* monoclinic BaSe2 (space group Cm, monoclinic): r2SCAN+rVV10 m_h* (∥ b) 0.78 mₑ, hole effective mass along [100] 0.88 mₑ, effective hole mass along the ab-plane normal 26 mₑ
* hexagonal Ca3Sn2S7 (space group P63, hexagonal): r2SCAN+rVV10 ab-plane hole mass 30 mₑ, c-axis hole effective mass 1.5 mₑ
* tetragonal Rb2OsBr5Cl (space group I4mm, tetragonal): r2SCAN+rVV10 ab-plane hole mass 1.4 mₑ
* orthorhombic ScNbCo2Sb2 (space group Pmn21, orthorhombic): DFT (r2SCAN) hole effective mass along [100] 0.60 mₑ, c-axis hole effective mass 1.2 mₑ
* hexagonal SrSb2O6 (space group P63/mcm, hexagonal): DFT (r2SCAN) ab-plane hole mass 3.6 mₑ, c-axis hole effective mass 1.3 mₑ
* triclinic C20H20Cl2CoN4O10 (space group P-1, triclinic): r2SCAN+rVV10 m_h* along [111] 5.3 mₑ
* monoclinic Cs2LiMnCl6 (space group C2/m, monoclinic): r2SCAN+U+rVV10 hole effective mass along [100] 1.4 mₑ, m_h* (∥ b) 8.4 mₑ, c-axis hole effective mass 40 mₑ
* monoclinic Ba3MgMo2O9 (space group C2, monoclinic): r2SCAN+U m_h* (∥ b) 2.4 mₑ, c-axis hole effective mass 3.3 mₑ, hole effective mass along a* 7.7 mₑ